Simulation summary

- GeSi4C5 (R3m): GFN1-xTB (tight binding) reciprocal of the direction-averaged inverse hole effective mass 0.915 m₀
- ordered In0.8Al0.2P (R3m), +2% uniaxial strain along [0001]: GGA-PBEsol reciprocal of the direction-averaged inverse hole effective mass 0.162 m₀, energy relative to the unstrained structure 3.421 meV atom⁻¹, longitudinal stress in uniaxial tension (+) or compression (−) 2.274 GPa
- Mo4Se7Te (Pm), +3% biaxial strain in the (001) plane: r2SCAN+rVV10 reciprocal of the direction-averaged inverse hole effective mass 0.756 m₀
- ordered In0.2Ga0.6Al0.2P (R3m): r2SCAN+rVV10 reciprocal of the direction-averaged inverse hole effective mass 0.296 m₀